Q: What does r2SCAN give for B3C5Li4 (Pmm2, #25) (element: C)?
A: The mean screening shift of C 1s is -0.67 eV.